[PBEsol+D3] Br1 Er1 Se1 [Pmmn] (remark: not the ground state): maximum local spin moment = 2.874 μB
[DFT-LDA] PuSn [Fm-3m] (remark: not the ground state): maximum local spin moment = 4.845 μB
[GAM] CrRhF6 [P-31c]: maximum local spin moment = 2.923 μB
[B1WC] Ce1 Li3 Sb2 [P-3m1]: maximum local spin moment = 0.986 μB
[MN15] Ni1 O2 Zn1 [Pmmm]: maximum local spin moment = 1.600 μB
[HSE06 hybrid DFT] Al1 F6 Ni1 Tl1 [P312]: maximum local spin moment = 1.790 μB
[DFT-LDA] Cd1 Mn1 S2 [Cm], under biaxial strain of +0.5% in the (100) plane: maximum local spin moment = 4.268 μB
[HISS] Ba3 O9 Ru1 Ti1 Zr1 [Amm2]: maximum local spin moment = 1.387 μB
[HSEsol] Al2 Co1 O8 Se1 [Cmmm]: maximum local spin moment = 0.831 μB
[HSE12s] RaMnSeO6 [P312], at 6 GPa: maximum local spin moment = 3.021 μB
[r2SCAN meta-GGA] Au2 V1 [Cmcm], under biaxial strain of +3.6% in the (010) plane (remark: doubtful: the result may have an error that comes from the set-up or the analysis): maximum local spin moment = 2.363 μB
[B3PW91] Ag2RuBr6 [R-3]: maximum local spin moment = 1.248 μB